DFT results

With DFT-PBEsol, we obtain for the band of the antisymmetric N-H stretch of weakly hydrogen-bonded NH2 bonded to Si (4 modes per cell) at the reacting site before the step N-H* + Hf(MeCp)2Me(OMe) → N-Hf(MeCp)2(OMe)* + CH4 on β-Si3N4(0001) functionalized with NH2 at 6.0/nm² and NH at 6.0/nm² (supercell cross-section 1.5 nm²) an average bond length for the stretching mode of 1.023 Å.